When one Ar atom in amorphous GeO2 (at one cell's lowest site, centred 3.15 Å from the nearest atom of the undisturbed glass, closest contact Ar to O 3.17 Å) is calculated with r²SCAN on r²SCAN+rVV10 geometries (remark: not checked against measurements; a learned potential made the glass), the ΔE_sol (free gas → dissolved state, negative if exothermic) is -0.06 eV.